When Cu at the Σ5 (210)[001] symmetric tilt grain boundary in bcc Mo (substituting for Mo, 1.13 solute atoms per nm²) is calculated with r²SCAN, the shortest Cu-Mo distance is 2.49 Å, the Bader charge of the Cu solute is -0.63 e and the expansion normal to the boundary, relative to the clean one is -0.05 Å.